Simulation summary

## Sc7CoBr12 (R-3)
HSE06 with spin–orbit coupling results
remark: The electrons are so heavy that they may hop rather than move in bands, which the calculation assumes
intrinsic Seebeck coefficient along the a axis at 300 K: 631 μV/K
intrinsic Seebeck coefficient along the a axis at 600 K: 392 μV/K
intrinsic Seebeck coefficient along the a axis at 900 K: 304 μV/K
c-axis Seebeck coefficient α_c (undoped, T = 300 K): 300 μV/K
c-axis Seebeck coefficient α_c (undoped, T = 600 K): 180 μV/K
c-axis Seebeck coefficient α_c (undoped, T = 900 K): 123 μV/K